Calculated properties

Formula & Symmetry & Method & Remark & E$_{mix}$ (ref. BaO and BaTe, both Fm-3m) [meV/atom] \\
\hline
Ba$_{2}$TeO & P4/mmm, no. 123 & r2SCAN meta-GGA & doubtful: the cell and its end members may not have kept one structure & 559.7 \\
Ba$_{4}$Te$_{3}$O & Pm-3m, no. 221 & SCAN & doubtful: it includes the strain energy of another functional's geometry & 340.9 \\
Ba4TeO3 & Pm-3m & r²SCANh & doubtful: it includes the strain energy of another functional's geometry & 568.5 \\